DFT results

At the transition-state theory on rev-vdW-DF2//r2SCAN+rVV10 (no better than guessing on published processes) level, the initial uptake of (cyclopentadienyl)tris(dimethylamido)hafnium after the inhibitor C6H6 (100 Pa; a layer with a one-molecule gap in each cell wherever it stays) on bare W(110) versus amorphous SiO2 with 4.1 OH per nm² (precursor at 10 Pa) (remark: this method missed its lab check on sticking probabilities; first steps on ideal surfaces, not a film's selectivity; one patch of a glass that a learned potential made; the slab has a lower form; this approach missed its lab check on selectivity; uptake on W(110) is rough) shows a log10[uptake rate on W(110) / uptake rate on SiO2] at 250 °C of -5.2 and a log10[uptake rate on W(110) / uptake rate on SiO2] at 350 °C of -6.1.